First-principles data

At the HSE06 hybrid DFT level, CsCN3H4 (Pnma, no. 62) shows a calculated energy band gap of 5.36 eV.

At the HSE06 hybrid DFT level, Li2TiH6 (P-62m, no. 189) shows a calculated energy band gap of 3.57 eV.

At the HSE06 hybrid DFT level, Ba2PbCeO6 (R-3, no. 148) shows a calculated energy band gap of 3.73 eV.

According to vdW-DF-cx, ordered Hg0.5Zn0.5I2 (P21/m, no. 11) has a calculated energy band gap of 1.39 eV.

According to HSE06 hybrid DFT, cubic perovskite CsZnF3 has a calculated energy band gap of 6.25 eV.

According to HSE06 hybrid DFT, K2Ce(BO3)2 (R-3m, no. 166) has a calculated energy band gap of 3.14 eV.

According to HSE06 hybrid DFT, ThTiO4 (I41/amd, no. 141) has a calculated energy band gap of 5.51 eV.

At the r2SCAN meta-GGA level, TbPdP (P63/mmc, no. 194) (remark: 4f levels left out) shows a calculated energy band gap of 0.00 eV.

At the r2SCAN meta-GGA level, ZrZnAl (Imma, no. 74) shows a calculated energy band gap of 0.00 eV.

At the DD-r2SCANH with spin-orbit coupling level, CsSbO2 (Pma2, no. 28) shows a calculated energy band gap of 4.05 eV.

According to r2SCAN meta-GGA, NaGeAsS (P3m1, no. 156) has a calculated energy band gap of 0.45 eV.

According to HSE06 hybrid DFT, Sc2CrO6 (C2/c, no. 15) has a calculated energy band gap of 2.63 eV.